compound	space group	case	functional	remark	result
ZnInGaO4	R3m	gadolinium-on-zinc substitution (Gd_Zn), ordered model, charge +1, no free-carrier scattering, averaged over directions	PBEsol (partly with r2SCAN force constants) + T-matrix and Boltzmann transport	the same calculation in r2SCAN missed its lab check on dopants that give free carriers; the defect's scattering is probably a little low; the real, disordered material conducts heat much less well	threshold defect concentration (lowering the lattice thermal conductivity at 300 K by 10%) 1.4e+19 cm⁻³; threshold defect concentration (lowering the lattice thermal conductivity at 300 K by 50%) 3.5e+20 cm⁻³
otherwise H-terminated Ge(110)	-	band of the bend of GeH bonded to three Ge (4 modes per cell) at the reacting site after the step B2H6(g) → BH3* + BH3(g) (at two bonded surface atoms (bare Ge and bare Ge)), 1.4 nm² cell	PBEsol	the product may have lower forms	harmonic wavenumber (intensity-weighted mean) 542 cm-1
homogeneous gas-phase protolytic reaction between ReF6 and HI producing ReF5I and HF	-	-	PBE0-D3(BJ)//ωB97X-D3(BJ)	the same calculation in ωB97M-V missed its lab check on transition metals' reaction enthalpies; strong spin-orbit coupling is left out	reaction enthalpy at 298 K 2.3 kJ/mol
In-Ga-Zn oxide (amorphous, 10:1:1 metal atomic ratio)	-	O atom (bonded to 3 In; 3.52 Å from the defect) at an O vacancy holding one H (charge -1; as H on metal; the missing O was bonded to 4 In; nearest metals In at 2.0 Å, In at 2.5 Å, In at 2.5 Å, Ga at 2.7 Å and In at 3.2 Å)	LAK on r2SCAN geometries	such values missed their lab check; a learned potential made the glass; it may ionize in a larger cell; metals trap two of the electrons, and in HSE06 such forms are almost never as stable as charge +1; includes a lasting rearrangement of the glass	quadrupole coupling C_Q of ¹⁷O 4.75 MHz
bare HfO2(-111) (monoclinic)	-	reaction GaMe3 → GaMe2* + Me* (dissociative adsorption), 1.31 nm² cell	rev-vdW-DF2//r2SCAN+rVV10	not checked against measurements	adsorption energy before reaction (negative if bound) -1.27 eV; reaction energy (from the separated reactants to the product) -0.97 eV
C	Fd-3m	substitutional chlorine dopant (Cl_C), net spin 3 μB at charge 0 and 2 μB at charge -1	HISS	the spin is unsure; such values missed their lab check	emission width at 0 K (electron capture at charge 0) 0.40 eV; emission width at 0 K (hole capture at charge -1) 0.38 eV
non-crystalline GeSe2	-	reaction Ge-Se + HCl → Ge-Cl + H-Se of one molecule with one Ge-Se bond, at one 2.4 Å bond picked for a low product, with the attacked Ge bonded to 4 Se, and the leaving Se to 2 Ge at an angle of 79° to the bond	PBE0-D3(BJ) on r2SCAN+rVV10 geometries	not checked against measurements; a learned potential made the glass	energy of the molecule beside the bond before it reacts (relative to the free gas and the empty glass) -0.44 eV
substitutional Ir at a lattice site 1.9 Å below the ferromagnetic Co(0001) surface	-	-	BEEF-vdW on rescaled rev-vdW-DF2 geometries	the same calculation in rev-vdW-DF2 missed its lab check on pure metals	substitution energy (Ir taken from solid Ir, Co returned to ferromagnetic solid Co) 0.25 eV; segregation energy (from the like site 4.0 Å deep, negative if this site is favored) 0.12 eV
the aqueous reaction CH3C(O)OOH + Si(OH)3(Ge(SiH3)3) → CH3COOH + Si(OH)3(OGe(SiH3)3)	-	undissociated molecules at 1 mol/L in pure water, no explicit solvent	ωB97M-V/C-PCM//B3LYP-D4	checked against only a few measurements	Gibbs energy of reaction at 25 °C -440.1 kJ/mol
FeSi-type RuSi	P2_13	platinum in an interstitial position (Pt_i), with the pure elements as reservoirs	r2SCAN with HSE06 band edges	an unsure finite-size correction; a lower state may be missing; not checked against measurements	formation energy with Fermi level in mid gap 5.21 eV; most stable charge with Fermi level in mid gap 0.00 e
polar orthorhombic (Pca21) HfO2 with Sc on 6.25% of the cation sites and H on 3.12% of the anion sites	-	stress-free, one quasi-random Hf30Sc2O62H2 cell, uniform polarization reversal with the polar and spacer layers swapping roles	PBEsol	the same calculation in r2SCAN+rVV10 missed its lab check; another path to the same state is lower; real films switch at far lower fields	intrinsic coercive field from the path's steepest slope (forward) 18.1 MV/cm; intrinsic coercive field from the path's steepest slope (backward) 15.4 MV/cm
the reaction AlCpI2* → AlI2* + (Cp)* on Al/Cu-terminated θ-CuAl2(101)	-	-	RPBE//rev-vdW-DF2	this method puts whole depositions too far uphill	reaction energy (each species adsorbed separately) 0.17 eV
adsorbate-free W(110)	-	surface W atom (bonded to 10 W, and to Cl and Si of the adsorbate; 0.1 Å above the adsorbate-free surface's top heavy atom) beside intact adsorbed SiH2Cl2, coverage 0.88 per nm²	r2SCAN+rVV10	at best metastable, as a reacted form is lower	shortest bond length W-W 2.71 Å; longest bond length W-W 3.21 Å; bond length W-Cl (to the adsorbate) 2.61 Å; bond length W-Si (to the adsorbate) 2.88 Å
loss of one I from adsorbed SiI2N(C(CH3)(NCH(CH3)2))(CH(CH3)2) to adsorbed SiIN(C(CH3)(NCH(CH3)2))(CH(CH3)2) plus adsorbed I on Ni/Si-terminated NiSi(010) in the b < a < c setting	-	-	rev-vdW-DF2	not checked against measurements	reaction energy (each species adsorbed separately) -0.74 eV
cubic BN	-	Hf_i diffusion, path: the lowest for long-range travel, charge +2	PBEsol	not checked against measurements	migration barrier 3.33 eV; migration volume (positive if pressure raises the barrier) -1.1 Å³; slope of the migration barrier with tensile biaxial strain in the (001) plane (minimum over orientations) -63 meV/%; slope of the migration barrier with tensile biaxial strain in the (001) plane (maximum over orientations) 96 meV/%; slope of the migration barrier with tensile strain under uniaxial stress along [110] (minimum over orientations) -138 meV/%; slope of the migration barrier with tensile strain under uniaxial stress along [110] (maximum over orientations) 84 meV/%
bixbyite In2O3	Ia-3	germanium–nitrogen complex (Ge_In–N_O), in its lowest form at each charge	HSE06	not checked against measurements	relaxation volume (charge 0) -8.9 Å³; slope of the formation energy with tensile biaxial strain in the (001) plane (charge 0, minimum over orientations) 94 meV/%; slope of the formation energy with tensile biaxial strain in the (001) plane (charge 0, maximum over orientations) 101 meV/%; slope of the formation energy with tensile strain under uniaxial stress along [110] (charge 0, minimum over orientations) 14 meV/%; slope of the formation energy with tensile strain under uniaxial stress along [110] (charge 0, maximum over orientations) 49 meV/%
aqueous reaction Hf(OH)3-NH2 + F⁻ (Hf–N cleavage, cluster model of an oxidized Hf nitride surface)	-	3 further explicit waters, etchant at 1 mol/L, a path on which the metal first binds the new group	r2SCAN-D4/SMD//B3LYP-D4	this method missed its lab check; includes the metal's uptake of water; the metal may hold too few waters	Gibbs energy of the reactant complex relative to the separated reactants (25 °C) -101.7 kJ/mol; Gibbs energy of the first transition state relative to the separated reactants (Hf-F forms, 25 °C) -73.3 kJ/mol; Gibbs energy of the intermediate relative to the separated reactants (with the bond whole and a new group other than water on the metal, 25 °C) -134.9 kJ/mol; Gibbs energy of the second transition state relative to the separated reactants (Hf-N breaks, 25 °C) -94.1 kJ/mol; Gibbs energy of the product complex relative to the separated reactants (25 °C) -123.0 kJ/mol
gas-phase dissociative electron attachment e⁻ + Sn(OH)(Me-amd) → Sn(Me-amd)⁻ (rearranged) + OH	-	Me-amd: N,N'-dimethylacetamidinato	CCSD(T)//ωB97X-D3(BJ)	not checked against measurements; a ground state's spin is unsure	thermochemical threshold energy at 0 K 3.86 eV
P substituting for Ti at the coincidence interface of C54 TiSi2(001) with N-terminated TiN(111)	-	substituting for Ti 3.6 Å from the interface plane, one solute atom per 1.38 nm², matched at 7:19 surface cells, rotated by 4.2°, TiN strained by -3.1% and -3.6%, with a the shortest axis and c the longest	r²SCAN	not checked against measurements; an idealized interface, with no sites tried inside the TiN	segregation energy from a substitutional site in bulk TiSi2 (negative if bound) -1.50 eV
an O vacancy near the interface of monoclinic ZrO2(001) on amorphous SiO2	-	1.9 Å into the amorphous SiO2 from interface 2, at a site bonded to 2 Si, Fermi level at the VBM of monoclinic ZrO2, against O2 molecules	r²SCAN	one site in one model; not converged with the cell's size; not checked against measurements	formation energy (charge +2) 1.41 eV
A-type La2O3	-	strontium–vacancy complex (Sr_La–V_O), charge -1, on the O site with 6 La at 2.73 Å, atom: O with 3 La at 2.33 to 2.40 Å and 1 Sr at 2.45 Å, 2.4 Å from the defect	HSE06 ΔSCF on r2SCAN geometries	such values missed their lab check	core-level O 1s binding-energy shift (relative to the same site in the perfect crystal) -0.37 eV; core-level O 1s binding-energy shift (relative to the mean over O's sites in the perfect crystal) -0.24 eV
interstitial O in non-crystalline In-Ga oxide of metal ratio In:Ga = 3:1	-	-	HISS	a learned potential made the glass; not checked against measurements; it may sooner change its charge at most sites; a lower hop is often missed	standard deviation over sites of the lowest single-hop barrier (charge 0, the O-O bond passes to another pair of O) 0.19 eV
α-AlF3(01-12), 5c site	-	reaction Al(CF3COO)* + F* + CF3COOH(g) → Al(CF3COO)2* + HF(g) at a top Al atom (originally bonded to 5 F), 1.92 nm² cell	HSE06-D3(BJ)//r2SCAN+rVV10	not checked against measurements; a state may be metastable	reaction energy of the ligand's uptake 0.52 eV
clean Al(100) surface after addition of 9.4 F/nm²	-	recoil ejection of F from the surface, kick along the outward normal to the F atom, which has 1 F-Al bond to the surface and is outermost, 1.27 nm² cell at 0 K	r²SCAN	this method missed its lab check on differences between elements' cohesive energies	frozen-atom removal energy (to take neutral F far away with every atom frozen) 7.16 eV
near-interface aluminum vacancy in a-Al2O3/a-InGaZnO4	-	1.8 Å into the amorphous Al2O3 from interface 1	TASK	one site in one model; one charge is only metastable; the glass itself may hold the carrier; the same calculation in HSE06 missed its lab check	transition level above valence band of amorphous InGaZnO4 (0/-1) 0.00 eV
clean ZnS(110) in the B3 (zinc-blende) structure	-	etch step CH2F2(g) → CH2F (on 1 S) + F (on 1 Zn) (CH2F2 breaking its C-F bond), 1.22 nm² cell	RPBE//r2SCAN+rVV10	not checked against measurements	activation barrier (from the adsorbed state) 1.47 eV; transition-state energy (relative to the separated reactants) 1.56 eV; reverse barrier 0.97 eV; overall barrier (largest rise from any state to a later one) 1.56 eV
the aqueous cleavage of the Ge-Ge bond of Ge(OH)-Ge at a corner of a ten-atom cage cut from germanium and capped with H, as on a (111) face (a cluster model of germanium) by water	-	3 further explicit waters, in pure water, associative path	LC-ωPBE-D3(BJ)/SMD//B3LYP-D4	this method missed its lab check; ωB97M-V's barriers for Ge and SiGe are far above those from measured etch rates	Gibbs energy barrier at 25 °C (largest rise from the reactants or any minimum reached first) 158.7 kJ/mol; log10 of the Eyring rate per bond in s⁻¹ (25 °C, in pure water) -15.0
InP	-	gallium-on-phosphorus substitution (Ga_P), in its lowest form at each charge	r²SCAN	-	relaxation volume (charge -1, Fermi level at the valence band top) 8.5 Å³; relaxation volume (charge -1, Fermi level at the conduction band bottom) -5.2 Å³; slope of the formation energy with tensile biaxial strain in the (001) plane (charge -1, Fermi level at the valence band top) -33 meV/%; slope of the formation energy with tensile strain under uniaxial stress along [110] (charge -1, Fermi level at the valence band top, minimum over orientations) -16 meV/%; slope of the formation energy with tensile strain under uniaxial stress along [110] (charge -1, Fermi level at the valence band top, maximum over orientations) -16 meV/%
alpha-cristobalite SiO2 (101) surface carrying 4.9 × 10¹⁴ single silanols/cm²	-	band of the Ti-O stretch of O bonded to Hf and Ti (one mode per cell) at the reacting site after the step Hf-O-H* + Ti(OMe)4 → Hf-O-Ti(OMe)3* + MeOH (earlier: HfCl4 binds at O-H and loses Cl as HCl, then H2O replaces the grafted group's Cl with OH, releasing HCl (three times)), 1.6 nm² cell	rev-vdW-DF2	not checked against measurements; the product may have lower forms; less sure, as it couples to atoms that were held	infrared intensity (per cell, field normal to the surface) 190 km/mol
bare InAs(110) surface	-	surface In atom (bonded to 3 As, and to N of the adsorbate; 0.2 Å below the adsorbate-free surface's top heavy atom) beside the adsorbed product of the step SiMe3(NMe2) → SiMe3* + NMe2*, coverage 0.64 per nm²	r2SCAN ΔSCF on r2SCAN+rVV10 geometries	its lab check passed, but had no case like this; the product may have lower forms	core-level In 3d5/2 binding-energy shift (relative to the substrate's own line) -0.37 eV; initial-state part of the In 3d5/2 shift (relative to the substrate's own line) -0.62 eV; final-state (screening) part of the In 3d5/2 shift (relative to the substrate's own line) 0.25 eV
surface step SiH4* + Br* → SiH3* + HBr* on the Si-terminated (112) surface of tetragonal MoSi2 with 6.5 pre-adsorbed Br per nm²	-	1.24 nm² cell	harmonic transition-state theory on RPBE//rev-vdW-DF2	the surface itself rearranges; the layer rearranges into a higher form than its reference, and a lower one may exist; the layer has a lower arrangement that the search missed	log10 of the backward rate constant in s⁻¹ (300 °C, per site at unit coverages) -2.5
monoclinic ZrO2	P21/c	C on O's site next to La on Zr's site, charge +3, at a 3-fold site of O, C1 symmetry, local vibrational mode: the 2nd highest of 3, an asymmetric O-C-O stretch	RPBE at r2SCAN's lattice	its lab check passed, but had no case like this; the structure may be metastable in r2SCAN	harmonic wavenumber 1178 cm-1